DFT results

1. LiTlZrF6 in No. 149, under biaxial strain of +3% in the (0001) plane: AM05 energy difference ΔE with respect to the unstrained lattice 4.857 meV/atom, ⟨σ∥⟩ (tension positive) 1.363 GPa
2. Rb2ZnO2 in No. 72: BEEF-vdW formation enthalpy -1.3 eV/atom